Computed values

PtNb2S4Se2 (space group C2/m, monoclinic), nanosheet, 2 layers; LDA; work function 5.51 eV
In3Al2N2P3 (space group R3m), (11-20) surface, 7.6 Å film; r2SCAN; surface energy 0.83 J/m2
ZrPdSi (space group P31m, trigonal), substitutional gallium on the silicon site (Ga_Si) (next to 6 Pd and 3 Zr), 1 in 9; HSE06; substitution energy 0.57 eV
Mg2AuSn (space group P4/mmm); HSE06; density of states within about 0.4 eV of the Fermi level 0.287 states/eV per atom
RbAg2Cl3, thin film exposing the (010) face, about 8 Å thick (on the ordered crystal's own axes), with Na for the outermost Ag; r2SCAN; electron affinity 2.08 eV
ordered Mg0.5Zn0.5O (space group Pmm2, orthorhombic); r2SCAN; lattice constant a 3.230 Å; lattice constant b 6.446 Å; lattice constant c 9.080 Å
MgAgCl3 (space group P-31m), (10-10) surface, 22.7 Å film; PBEsol; surface energy 0.26 J/m2
LaAuOS (space group Cmme), neutral Ar interstitial, 32-atom cell; DD-RSH-CAM+SOC; calculated widest gap near the Fermi level 2.107 eV; calculated gap between filled and empty levels 2.107 eV